Calculations on the (100) facet of Bi2Sc4O (I4/mmm) (film thickness 8.6 Å) with GGA-PBEsol yield a N(E) within ~0.2 eV of EF of 1.150 states/eV per atom.